DFT results

When HfSn2PtS8 [P2/m] is calculated with rev-vdW-DF2, the E_f is -0.77 eV/atom. When orthorhombic Bi2GeO5 [#36] (under biaxial strain of +2% in the (100) plane) is calculated with DFT-PBEsol, the average electron effective mass is 0.44 mₑ. We ran DFT-r2SCAN on orthorhombic H4Hg2N2BrCl [#25] (under biaxial strain of -2.4% in the (001) plane) and found that its cell volume per atom is 15.8 Å³ per atom. We ran PET-OMAD-S (machine-learned potential) on cubic cadmium sulfide [#216] (under +0.75% shear between [110] and [001]) and found that its strain energy per atom is 0.112 meV atom⁻¹ and its tangential stress is 0.190 GPa.